Computed values

Compound & Symmetry & Theory & Result \\
\hline
LuAg6O8Cl & Fm-3m & DFT (r2SCAN) & number of 4d electrons per silver atom in filled states 9.3; occupied Ag 4d band center relative to the Fermi level -4.17 eV; number of 5d electrons per lutetium atom in filled states 1.1; occupied Lu 5d band center relative to the Fermi level -4.51 eV; number of 4f electrons per lutetium atom in filled states 14; occupied Lu 4f band center relative to the Fermi level -3.24 eV \\
BaPdGa & C2/m & DFT (r2SCAN) & imaginary dielectric function ε_2 (interband only) at 3 eV 5.6; imaginary dielectric function ε_2 (interband only) at 5 eV 4.4 \\
MgCoRhGa & F-43m & DFT (r2SCAN) & minimum cobalt–gallium bond distance d_min 2.59 angstrom; minimum magnesium–cobalt bond distance d_min 2.59 angstrom; minimum magnesium–rhodium bond distance d_min 2.59 angstrom \\
V2Pd8Ge & Immm & DFT (r2SCAN) & Fermi-level DOS projected onto V 3d orbitals (per eV per V atom) 1.92; Fermi-level DOS projected onto Pd 4d orbitals (per eV per Pd atom) 0.30; Fermi-level DOS projected onto Ge 4s orbitals (per eV per Ge atom) 0.049; Fermi-level DOS projected onto Ge 4p orbitals (per eV per Ge atom) 0.16 \\
CsPbDyI6 & P312 & r2SCAN+rVV10 & principal component of the electric field gradient at the cesium site -0.38 ×10²¹ V/m²; η of the EFG at Cs 0.00; Cs quadrupolar coupling constant C_Q (absolute value) 0.031 MHz; highest nuclear quadrupole resonance frequency of cesium 0.007 MHz; principal component of the electric field gradient at the lead site -1.02 ×10²¹ V/m²; η of the EFG at Pb 0.00 \\
CaSiN2 & P21/c & DFT (r2SCAN) & electron DOS mass m_de 2.2 m₀; effective DOS N_c (T = 300 K) 8.5e+19 per cm³; energy separation to the next conduction band 0.11 eV; hole mass 1.5 m₀; hole density-of-states effective mass 3.3 m₀; effective density of states in the valence band at 300 K 1.5e+20 per cm³ \\
Y3Mg3CuGe2 & P-62m & DFT (r2SCAN) & average volume of yttrium atoms by Bader partitioning 17.6 Å3; average volume of magnesium atoms by Bader partitioning 7.6 Å3; average volume of copper atoms by Bader partitioning 43.1 Å3; average volume of germanium atoms by Bader partitioning 37.4 Å3 \\
Sr2Mn3Sb2O2 & I4/mmm & DFT (r2SCAN) & ω_p 1.22 eV; rms band velocity at the Fermi level 2.15 ×10⁵ m/s; resistivity–mean free path product (ρλ) 94.4 ×10⁻¹⁶ Ω m²; lowest plasma frequency ω_p 0.19 eV; plasma frequency along the direction where it is highest 1.49 eV; resistivity × MFP along the best axis 64.1 ×10⁻¹⁶ Ω m² \\